Computed values

| compound | symmetry | system | theory | remark | result |
|---|---|---|---|---|---|
| monoclinic Sr$_2$CaPd$_3$Si$_6$ | C2/m | - | vdW-DF3-opt2 | doubtful: it relaxed to a cell whose proportions differ from the given one's by over 8% | DOS within ~0.4 eV of E$_F$ 0.298 states/eV per atom |
| monoclinic Cd$_2$HgSe$_3$ | Cc | - | revPBE0 | - | theoretical bandgap 1.62 eV |
| tetragonal Ta$_2$Pt$_2$In | I4/mmm | - | vdW-DF-cx | - | DOS within ~0.2 eV of E$_F$ 0.436 states/eV per atom |
| tetragonal ZrAuGe$_2$ | P4/nmm | - | HSE06 hybrid DFT | - | theoretical bandgap 0.00 eV |
| rhombohedral Pb$_4$CdSe$_2$Te$_3$ | R3m | - | r2SCAN meta-GGA | - | lowest optical phonon frequency at Γ (imaginary shown as negative) 27.97 cm⁻¹ |
| orthorhombic Ga$_5$P$_3$Se$_3$ | Pmm2 | - | MACE-MPA-0 (machine-learned potential) | - | compression modulus 53 GPa |
| pyroxene-type BiGaO$_3$ | - | +1.2% uniaxial strain parallel to [001] | TASK | - | theoretical bandgap 3.37 eV |
| monoclinic InAl$_2$GaAs$_2$Sb$_2$ | Pm | (010)-plane biaxial strain: -0.75% | PET-OMAD-S (machine-learned potential) | - | strain energy per atom 0.959 meV atom⁻¹; average of the two in-plane principal stresses (tension taken as positive) -0.760 GPa |
| monoclinic LiAg$_2$Al$_3$O$_6$ | C2/m | in the unit cell of LiAg$_2$Ga$_3$O$_6$ | r2SCAN meta-GGA | - | lowest optical phonon frequency at Γ (imaginary shown as negative) 106.6 cm⁻¹; average high-frequency dielectric constant 4.194; mean long-wavelength refractive index 2.048 |
| trigonal Sr$_2$GeSe$_3$ | P$\bar{3}$m1 | - | r2SCAN meta-GGA | - | formation enthalpy -1.56 eV atom⁻¹ |
| pseudobrookite-type Al$_2$TiO$_5$ | - | +2.4% uniaxial deformation along [010], cell otherwise fixed | B1WC | - | theoretical minimum direct band gap 4.771 eV |
| tetragonal In$_2$Ga$_2$AlAs$_5$ | I$\bar{4}$m2 | - | SCAN+rVV10 | - | formation enthalpy -0.36 eV atom⁻¹ |
| tetragonal Zr$_3$ScAg$_4$ | I4mm | - | MACE-MPA-0 (machine-learned potential) | - | Hill-averaged shear modulus G$_H$ 37.07 GPa; VRH Young's modulus 98.67 GPa; single-crystal elastic constant C11 169.5 GPa; single-crystal elastic constant C12 46.98 GPa; single-crystal elastic constant C13 86.05 GPa; single-crystal elastic constant C33 105.3 GPa |
| cubic WRu$_2$Cu | Fm$\bar{3}$m | - | MACE-MPA-0 (machine-learned potential) | - | Hill-averaged shear modulus G$_H$ 89.23 GPa; VRH Young's modulus 244.4 GPa; VRH Poisson's ratio 0.369 |
| LuCo2 | I41/amd | - | DFT (PBEsol) | doubtful | magnetization M 0.60 μB/atom |
| cubic Ti$_4$O | Pm$\bar{3}$m | in the unit cell of Zr$_4$O | TASK | - | DOS within ~0.2 eV of E$_F$ 0.758 states/eV per atom |